Simulation summary

[PET-OMAD-S (machine-learned potential)] HgZnS2 in P3m1: bulk modulus = 65 GPa